First-principles data

(101) surface of α-cristobalite SiO2 with 4.9 Q³ silanols/nm², band of the bend of OH bonded to Hf (mixed with the Hf-O stretch of OH bonded to Hf; bend of OH bonded to Hf and Si; one mode per cell) at the reacting site after the step Hf-O-H* + SiCl4 → Hf-O-SiCl3* + HCl (earlier: HfCl4 binds at O-H and loses Cl as HCl, then H2O replaces the grafted group's Cl with OH, releasing HCl (three times)), 1.6 nm² cell by PBEsol (remark: not checked against measurements; a dipole slope is far from the other methods'; the product may have lower forms; less sure, as it couples to atoms that were held; rough, from few k-points) → per-cell infrared absorption intensity summed over x and y in the surface plane 210 km/mol
amorphous InGaZnO4 (cooled at 3 K/ps), Ga atom (bonded to 4 O; 3.48 Å from the defect) at an O vacancy holding one H (charge -1; as H on metal; the missing O was bonded to 3 Ga; nearest metals Ga at 1.9 Å, Ga at 2.4 Å, Ga at 2.5 Å, Ga at 2.7 Å and Zn at 3.4 Å) by r2SCAN (remark: such values missed their lab check; a learned potential made the glass; it may ionize in a larger cell; metals trap two of the electrons, and in HSE06 such forms are almost never as stable as charge +1) → ⁷¹Ga quadrupole coupling constant (C_Q) 20.6 MHz, asymmetry parameter of the nuclear quadrupole interaction 0.52
the reaction RuF* → Ru* + F* on Ru(0001) precovered with 5.9 N per nm², 1.02 nm² cell by rev-vdW-DF2 (remark: the layer rearranges into a higher form than its reference, and a lower one may exist) → d(Ru–F) at the transition state for the bond being cleaved 2.70 Å, magnitude of the imaginary frequency at the transition state in the rigid-slab approximation 27 cm⁻¹, net Bader charge of the adsorbate at the transition state 0.06 e, change in forward activation energy on including zero-point energy -0.02 eV
Mo(111) with adsorbed Al(CH3)3I by rev-vdW-DF2 (remark: this method missed its lab check) → formation energy ΔEf with respect to solid aluminum and gaseous CH4, HI and H2 -1.60 eV